Simulation summary

According to G₀W₀@r²SCAN, with spin-orbit coupling where it matters, at 300 K, Tl₂Pt₂O₇ pyrochlore (start: r²SCAN, carriers: both) has an electron DOS effective mass (G0W0) of 0.46 m_e and a G0W0 hole density-of-states effective mass of 1.39 m_e.
According to G₀W₀@r²SCAN, with spin-orbit coupling where it matters, at 300 K, RbHfAsSe in P2₁/m (start: r²SCAN, carriers: electrons) has an electron DOS effective mass (G0W0) of 1.23 m_e.
According to G₀W₀@r²SCAN, with spin-orbit coupling where it matters, at 300 K, lead zirconate in Amm2 (start: r²SCAN, carriers: electrons) has an electron DOS effective mass (G0W0) of 0.66 m_e.
At the G₀W₀@r²SCAN, with spin-orbit coupling where it matters, at 300 K level, Ga₂Si₃O₉ in P1̄ (start: r²SCAN, carriers: electrons) shows an electron DOS effective mass (G0W0) of 0.38 m_e.